DFT-r2SCAN gives ordered Ge₀.₂₅Si₀.₇₅O₂ [Immm, No. 71] (at 8 GPa) (remark: without LO-TO splitting) a top zone-centre optical mode of 972 cm^-1. DFT-r2SCAN gives ZnIn2Se4 [I-4] a m_e* of 0.15 mₑ. PBEsol0 gives Sr2GeMnO6 [P-3m1] (at 6 GPa) (remark: not the ground state) a maximum spin magnetic moment on a single atom of 2.576 μB. DFT-r2SCAN predicts that ordered Sn₀.₂₅Si₀.₇₅ [P3m1, No. 156] has a volume of 23.5 Å3/atom. EAM (force field) predicts that Ni₃Fe [I4/mmm, No. 139] (under uniaxial strain of +0.75% in the [110] direction) has a strain energy E_s of 0.783 meV atom⁻¹ and a σ (uniaxial, tension positive) of 3.085 GPa. PBE+D3(BJ) gives BiSb3SeTe5 [R3m] (-2% biaxial strain in the (0001) plane) a strain energy E_s of 5.877 meV atom⁻¹ and an average in-plane normal stress (+ tensile, − compressive) of -1.542 GPa. DFT (LDA) gives Pt2Re2S7Se [P3m1] a magnetization M of 0.00 μ_B/atom. DFT-PBEsol gives SnIn [Fd-3m] (remark: doubtful: the k-mesh, or the interpolation on it, may be too coarse) an electronic density of states near the Fermi level (within about 0.4 eV) of 0.467 states/eV per atom and a relative energy E_rel (reference: C2/m ordering) of 0.461 meV atom⁻¹.